{"compound": "HgCd3S2Se2", "space_group": "P3m1", "system": "+1% equibiaxial strain in (0001)", "method": "Stillinger-Weber (force field)", "remark": "without LO-TO splitting", "top zone-centre optical mode [cm⁻¹]": 353}
{"compound": "NiFe", "space_group": "P4/nmm", "system": "+1% equibiaxial strain in (110)", "method": "DFT (PBEsol)", "DOS within ~0.2 eV of E_F [states/eV per atom]": 0.931, "⟨v_F⟩ [10⁵ m/s]": 3.022, "degree of spin polarisation around E_F [%]": -41.94, "largest single-site spin moment (m_max) [Bohr magnetons]": 2.514, "experimental value": "unstrained Fe0.5Ni0.5 (alloy, Fm-3m): ordered moment 2.54 μB (single crystal, for Fe, 300 K, disordered, neutron scattering)"}